Calculated properties

With LDA, we obtain for Hf3Rh [Cmcm] a DOS near EF (about ±0.2 eV) of 0.881 states/eV per atom. Calculations on RuRhCo₆ intermetallic [No. 25] ((001) plane strained biaxially by +1%) with PET-OMat-S (machine-learned potential) yield a volume per atom of 11.9 A^3/atom. Calculations on LaYMnRh₂ intermetallic [No. 59] with r²SCAN yield a DOS near EF (about ±0.4 eV) of 0.666 states/eV per atom, a spin polarisation of the electronic states near the Fermi level of -15.79 %, a maximum spin magnetic moment on a single atom of 4.021 μB and a relative energy E_rel (reference: Pmmm ordering) of -6.945 meV atom⁻¹. With r²SCAN, we obtain for Sc₂W₂BC₂ [No. 1] a maximum distance from C to its first-shell neighbors of 2.364 Å. Calculations on the lead mercury selenide PbHgSe₂ [No. 38] (under 2 GPa pressure) with vdW-DF3-opt2 yield a DOS near EF (about ±0.2 eV) of 0.343 states/eV per atom and an average Fermi velocity of 4.221 10⁵ m/s. With MGGAC, we obtain for the silver manganese fluoride Ag₂MnF₆ [No. 12] a magnetic moment of 0.33 μB/atom. Calculations on Sc₄SnSbTe₂ [No. 10] with HSE06 yield a theoretical energy band gap of 0.00 eV. Calculations on the vanadium molybdenum telluride V₂MoTe₆ [No. 12] with rVV10 yield a volume per atom of 26.2 A^3/atom. With MACE-MPA-0 (machine-learned potential), we obtain for RhCo2Ni2Al5 [P4/mmm] an incompressibility of 184 GPa. Calculations on Hf2TeSeH2Br2 [Pm] with HSE06+D3 yield a volume per atom of 19.9 A^3/atom. Calculations on the nickel chromium tantalum oxide Ni₂CrTaO₆ [No. 146] with PET-OMat-S (machine-learned potential) yield an incompressibility of 187 GPa. With r²SCAN, we obtain for Cd₃STe₂ [No. 44] ((001) plane strained biaxially by -3%) a volume per atom of 31.0 A^3/atom.